| Crystal | Space group | Functional | Cohesive energy [eV/atom] | measured |
|---|---|---|---|---|
| ordered Ba₀.₅Ca₀.₅O | P4/mmm | AFQMC | 5.101 | - |
| CdI2-type SiS₂ | - | AFQMC | 4.264 | SiS2 (Ibam): cohesive energy 4.21 eV per atom (heats of formation) |
| CaH₂S₂ | P3̄m1 | AFQMC | 3.575 | - |
| AlSiGe₂C₃N | Pm | AFQMC | 5.706 | - |
| CSe₂ | R3̄m | AFQMC | 3.533 | - |